Simulation summary

compound	symmetry	system	functional	mean linear thermal expansion coefficient from 300 to 1200 K by molecular dynamics with a universal interatomic potential [×10⁻⁶ K⁻¹]
orthorhombic BaMg2S3	Immm, no. 71	temperature: 1200	PET-MAD, by classical dynamics	19.0
SrCaP2	P-62m	temperature: 1200	PET-MAD, by classical dynamics	15.0
monoclinic Sr12Zn2Co6O25	C2/m, no. 12	temperature: 1200	PET-OMat, by classical dynamics	32.9
rock-salt GeTe	-	temperature: 1200	PET-MAD, by classical dynamics	25.6